First-principles data

| compound | space group | method | result |
|---|---|---|---|
| yttrium copper tin telluride (YCuSnTe₃) | Cmcm | r²SCAN+rVV10 | d_NN(Cu–Te) 2.63 Å; d_NN(Y–Te) 3.04 Å; d_NN(Sn–Te) 3.19 Å |
| BiHP₄O₁₂ | P1̄ | r²SCAN shifted to the HSE06 gap | real part of the refractive index at 589 nm with the electric field 35° off the a axis 1.68; n (λ = 589 nm, E at 45° to b) 1.69; n (λ = 589 nm, E at 50° to b) 1.72 |
| calcium platinum phosphide (CaPt₅P₂) | Immm | r²SCAN | avg. Bader vol. (Ca) 12.8 Å³; avg. Bader vol. (Pt) 18.7 Å³; avg. Bader vol. (P) 13.1 Å³ |
| Pd-Ag-Au compound Pd₃Ag₃Au₂ | Immm | r²SCAN | average interband ε₂ between 800 and 2500 nm 29 |